formula; method; remark; result
YZn3/6H-SiC(000-1) Schottky contact; r²SCAN; -; interface energy 1.46 J/m²
crystalline TaTc gate electrode on a-Al2O3; r²SCAN; a learned potential made the glass; "work function of the parted electrode 4.549 eV; unrelaxed work of separation 3.171 J/m²"